Ca₃Ag₂Zn (Cmmm), neutral H in an interstitial position, 24-atom simulation cell, with respect to the elemental phases
functional: r²SCAN+D4
ΔEf: -0.5 eV

LiN3 (R-3m), (11-20) surface, 6.5 Å film
functional: sX-LDA
electron affinity: 2.1 eV

Ca₄RhAg₃ (R3̄m), (101̄0)-oriented surface, 7.3 Å thin film
functional: r²SCAN
work function Φ: 2.9 eV

AlPSSe₃ (P1), neutral S vacancy, simulation box of 36 atoms
functional: DD-r²SCANH
calculated largest energy gap near the Fermi level: 2.938 eV
calculated energy gap between occupied and unoccupied states: 2.938 eV

MgTiN2 (R-3m)
functional: HSE
a: 2.999 Å
lattice parameter c: 14.91 Å
mass per unit volume: 4.297 g/cm³
⟨dNN⟩: 2.101 Å
separation of the closest pair of atoms: 2.069 Å

Co₂In₃ (P3̄m1), neutral Co vacancy, simulation box of 30 atoms
functional: r²SCAN
average outward breathing displacement of the defect's nearest neighbours: -0.017 Å

Ba₄SrMg₃Si₄ (Pm)
functional: r²SCAN
remark: doubtful: the gap is so narrow that the bands may be inverted
directionally averaged hole effective mass (harmonic mean): 0.762 m_e

Pb₂CdSeTe₂ (C2/m), (110)-oriented surface, 4.2 Å thin film
functional: TM
electron affinity: 3.3 eV

PtPd9Sn2 (P4/mmm), Bi substituting for Sn, 1 in 4
functional: vdW-DF-cx
mean density of states in a window of roughly ±0.4 eV centred on EF: 0.958 states/eV per atom

Sc3Cu4Si4 (C2/m), Ge substituting for Si (3-fold site), 1 in 12
functional: GGA-PBEsol
mean density of states in a window of roughly ±0.4 eV centred on EF: 0.264 states/eV per atom

MgY₂Al (P4/mmm), Zn substitutional on Al, substitution level 1/8
functional: GGA-PBEsol
substitution energy: 0.4 eV

HfNbCoSi₂ (C2/m), Zn substitutional on Si (next to 3 Co, 4 Hf, 1 Nb and 1 Si), substitution level 1/12
functional: HSE
substitution energy: 2.2 eV

Al₃GaSbAs₃ (R3m)
functional: GGA-PBEsol
bulk modulus: 66 GPa

niobium monoxide (Pm3̄m), W substitutional on Nb, 8.33% W substitution
functional: r²SCAN
mean density of states in a window of roughly ±0.4 eV centred on EF: 0.413 states/eV per atom

MgAuZn2 (I4/mmm), (100) surface, 8.1 Å film
functional: HSE
remark: doubtful
mean density of states in a window of roughly ±0.2 eV centred on EF: 0.273 states/eV per atom

CaCu2O3 (Pmmn), Pd substituting for Cu, 1 in 16
functional: GGA-PBEsol
substitution energy: 0.5 eV

Ba₅Sr₂ (R3̄m), (112̄0)-oriented surface, 3.4 Å thin film
functional: GGA-PBEsol
mean density of states in a window of roughly ±0.2 eV centred on EF: 3.238 states/eV per atom

Pt₂Pd₁₃ (P1̄)
functional: GGA-PBEsol
mean density of states in a window of roughly ±0.4 eV centred on EF: 1.695 states/eV per atom

SrLaAgS₂Te (Cmcm)
functional: PET-OMat-S (machine-learned potential)
remark: doubtful: the cell is unstable against strain in DFT
shear modulus (VRH average): 14.57 GPa
Young's modulus (Voigt–Reuss–Hill average): 38.02 GPa
Poisson's ratio (Voigt–Reuss–Hill average): 0.305

Zr4N3 (P-1), Hf substituting for Zr (5-fold site), 1 in 16
functional: HISS
mean density of states in a window of roughly ±0.4 eV centred on EF: 0.307 states/eV per atom

Zn₄SiGeSe₈ (I4̄)
functional: GGA-PBEsol
cell volume per atom: 23 Å³ per atom

Fe4IrAl5, (110) film, about 8 Å thick, with In for the outermost Al
functional: LDA
net magnetic moment μ: 0.7 μB per atom

CaMgLa₄Se₆ (P2/m)
functional: MS-PBEl
cell volume per atom: 27 Å³ per atom

NbW₅Mo₄ (P4/mmm), (110)-oriented surface, 4.5 Å thin film
functional: r²SCAN+SOC
remark: doubtful: it includes the strain energy of another functional's geometry
surface energy γ: 3.1 J/m²